Calculated properties

With r2SCAN+rVV10, we obtain for the reaction F* + HfCp(NMe2)3 → NMe2* + Hf(C5H5)F(NMe2)2 (HfCp(NMe2)3 = (cyclopentadienyl)tris(dimethylamido)hafnium) on HfO2 (amorphous, 6.7 surface F per nm²) (slab cell with a surface area of 1.19 nm²) (remark: one patch of a glass that a learned potential made; the saddle may be that of another motion; the slab has a lower form) a Hf–F separation at the saddle point for the bond that forms of 2.04 Å, a N–Hf separation at the saddle point for the bond that forms of 2.10 Å, a dTS(Hf–N) of the bond cleaved in the reaction of 3.30 Å and a lower limit of the transition-state imaginary frequency of 24 1/cm.
With r2SCAN+rVV10, we obtain for bis(1-dimethylamino-2-propoxo)copper adsorbed on clean TiN(100) surface (slab cell with a surface area of 1.78 nm²) (remark: the adsorbed molecule has a nearly broken bond) a Δμ per cell on adsorption (positive for positive end outward) of 0.76 e Å, an adsorbate-induced work function shift of -0.77 eV, a ΔE_ZPE of adsorption of 0.02 eV and a harmonic ΔS of adsorption at 250 °C and 1 bar of -231 J/(mol K).
Calculations on (cyclopentadienyl)tris(dimethylamido)hafnium adsorbed on a full inhibitor layer of benzenethiol (bound by PhSH → C6H5S* + ½ H2; 2.0 per nm²), less one molecule per cell, on clean W(110) surface (slab cell with a surface area of 1.48 nm²) with transition-state theory on optB88-vdW//r2SCAN+rVV10 (remark: not checked against measurements; with estimated vibrations) yield a kB T² d ln k_des/dT for molecular desorption at 250 °C of 2.01 eV, a log10[k_des,mol (s⁻¹)] at 150 °C of 0.0, a log10[k_des,mol (s⁻¹)] at 250 °C of 4.6 and a log10[k_des,mol (s⁻¹)] at 350 °C of 7.7.
Calculations on tricarbonyl(trimethylenemethane)ruthenium adsorbed on a full inhibitor layer of (dimethylamino)dimethyl(3,3,3-trifluoropropyl)silane (bound by SiMe2(C2H4CF3)(NMe2) + H* → SiC5H10F3* + C2H7N; 2.1 per nm²) on amorphous SiO2 surface with an OH density of 4.1 nm⁻² (slab cell with a surface area of 1.45 nm²) with ωB97M-V//r2SCAN+rVV10 (remark: not checked against measurements; one patch of a glass that a learned potential made; the slab has a lower form) yield an adsorption energy for molecular (undissociated) adsorption, negative if favorable of -0.65 eV.
With transition-state theory on rev-vdW-DF2//r2SCAN+rVV10, we obtain for the reaction [C2F3O2]* + HfCl4 → Cl* + [C2F3O2]HfCl3* at a full inhibitor layer of CF3COOH (bound by CF3COOH → C2O2F3* + ½ H2; 6.1 per nm²), less one molecule per cell, on bare Cu(111) (1.48 nm² cell, gas at 10 Pa) (remark: not checked against measurements; from a constrained structure, not a true saddle; the top may be a constrained point on the way into the layer; with estimated vibrations) a lg(k/s⁻¹) for the reaction starting from the adsorbed state, 250 °C of 7.1.
Calculations on the reaction C8H20NSi* + H2 → SiMe2(nBu)(NMe2) + H* at a full inhibitor layer of butyl(dimethylamino)dimethylsilane (bound by SiMe2(nBu)(NMe2) → SiC8H20N* + ½ H2; 2.0 per nm²) on bare Mo(110) (1.54 nm² cell) with r2SCAN+rVV10 (remark: this method missed its lab check on layers' densities and losses) yield a reaction energy to the adsorbed products, relative to the separated reactants of -0.59 eV, a ΔE, separated reactants → separated products of 0.58 eV and an energy of desorption of the volatile product of 1.18 eV.
With r2SCAN+rVV10, we obtain for bis(ethylcyclopentadienyl)ruthenium adsorbed on a full inhibitor layer of phenylphosphonic acid (bound by PhPO3H2 → PC6H6O3* + ½ H2; 1.9 per nm²), less one molecule per cell, on clean Ru(0001) surface (slab cell with a surface area of 1.57 nm²) a shortest Ru–Ru distance between the molecule and the surface of 2.48 Å, a vertical position of the precursor's Ru atom relative to the topmost non-hydrogen atom of the unperturbed layer, positive above of -2.2 Å and a q_Bader of the adsorbed molecule of -0.17 e.
Calculations on the reaction N-H* + MoCl5 → N-MoCl4* + HCl on amorphous Si2N2O with 1.7 NH2, 3.4 OH and 3.4 NH per nm² (1.18 nm² cell, gas at 10 Pa) with transition-state theory on rev-vdW-DF2//r2SCAN+rVV10 (remark: this method missed its lab check on sticking probabilities; includes a surface proton's move; its edge-sharing tetrahedra may be unusually reactive; one patch of a glass that a learned potential made; the adsorbed by-product has given its proton to another atom; the slab has a lower form; with estimated vibrations) yield a base-10 logarithm of the per-site net rate in s⁻¹ at 150 °C, assuming no competing reactions of 2.6, a base-10 logarithm of the per-site net rate in s⁻¹ at 250 °C, assuming no competing reactions of 1.9, a base-10 logarithm of the per-site net rate in s⁻¹ at 350 °C, assuming no competing reactions of 1.3 and a base-10 logarithm of the per-site net rate in s⁻¹ at 450 °C, assuming no competing reactions of 0.9.
Calculations on the reaction Ru(PhEt)* + H2 → Ru(H2)* + PhEt on amorphous MoO3 with 4.1 OH per nm² (a model of molybdenum's native oxide), carrying the product of Ru(PhEt)(Et-chd) → Ru(PhEt)* + Et-chd (slab cell with a surface area of 1.46 nm²) with rev-vdW-DF2//r2SCAN+rVV10 (remark: not checked against measurements; a lower path may exist; from a constrained structure, not a true saddle; its electronic state is in doubt; one patch of a glass that a learned potential made; the precursor's own reaction is doubtful) yield an ETS relative to the separated reactants of 0.59 eV.